Within r²SCAN, the (021) surface of Sc3Ni3Zn (space group Cmcm) (no spin) is found to have an E_surf of 1.6 J m-2.
A (102)-oriented surface of tetragonal Sr2NbO4 (space group I4/mmm) was studied in GGA-PBEsol, where its E_surf equals 0.9 J m-2.
The (111) surface of MgSi23 (space group Pm-3n) was studied in r²SCAN, where its E_surf equals 1.1 J m-2.
A (012)-oriented surface of triclinic TiSn4O10 (space group P-1) was studied in r²SCAN+rVV10, where its E_surf equals 1.6 J m-2.
The (100) surface of Pd7Ag (space group Fm-3m) was studied in r²SCAN, where its E_surf equals 1.7 J m-2.
Within r²SCAN+rVV10, the (121) surface of AgCuZnSnTe4 (space group I-4) is found to have an E_surf of 0.5 J m-2.
Within r²SCAN, the (113) surface of In11Se16 (space group P-4m2) is found to have an E_surf of 0.3 J m-2.
Within r²SCAN, a (101)-oriented surface of tetragonal Ti6CN2 (space group P42/mnm) is found to have an E_surf of 2.7 J m-2.
A (100)-oriented surface of tetragonal SrPd4P2 (space group P42/mnm) was studied in r²SCAN, where its E_surf equals 1.0 J m-2.
A (021)-oriented surface of orthorhombic Cs2IrOCl5 (space group Cmcm) was studied in r²SCAN, where its E_surf equals 0.1 J m-2.
Within r²SCAN, the (100) surface of Rh8Zn5B4 (space group Cmmm) is found to have an E_surf of 1.8 J m-2.
A (10-11)-oriented surface of rhombohedral GeAs2S6 (space group R3) was studied in r²SCAN+rVV10, where its E_surf equals 0.3 J m-2.
Within GGA-PBEsol, a (111)-oriented surface of monoclinic Co5Rh (space group Cm) is found to have an E_surf of 2.5 J m-2.
Within r²SCAN, a (001)-oriented surface of tetragonal Hf4Se (space group I-42d) is found to have an E_surf of 1.6 J m-2.
Within r²SCAN, a (110)-oriented surface of tetragonal Cd6In (space group P4/mmm) is found to have an E_surf of 0.5 J m-2.
Within r²SCAN, a (112)-oriented surface of tetragonal La3Ni2B2N3 (space group I4/mmm) (spin-unpolarized) is found to have an E_surf of 1.0 J m-2.
Within r²SCAN, a (10-10)-oriented surface of hexagonal Sm3MnAlS7 (space group P63) is found to have an E_surf of 0.7 J m-2.
The (103) surface of RbLiO (space group Pnma) was studied in r²SCAN+rVV10, where its E_surf equals 0.5 J m-2.
The (130) surface of TaW5 (space group Cmmm) was studied in r²SCAN, where its E_surf equals 3.7 J m-2.
Within r²SCAN, a (0001)-oriented surface of hexagonal CrN2 (space group P63/mmc) (spin-unpolarized) is found to have an E_surf of 3.2 J m-2.
A (010)-oriented surface of orthorhombic Mg3Zn2Ga3 (space group Pmmm) was studied in r²SCAN, where its E_surf equals 0.8 J m-2.
The (011) surface of InTe2 (space group Cmcm) was studied in r²SCAN, where its E_surf equals 0.2 J m-2.
A (0001)-oriented surface of rhombohedral Na2Sr2Cd15 (space group R-3m) was studied in r²SCAN, where its E_surf equals 0.6 J m-2.
The (130) surface of CaV4O6 (space group Cmcm) was studied in r²SCAN, where its E_surf equals 1.2 J m-2.